compound, system, theory, shortest bond from adsorbate N to surface Ir [Å]
HNEt2 adsorbed on bare Ir(111), "non-dissociative adsorption, θ = 0.98 nm⁻²", vdW-DF2, 2.33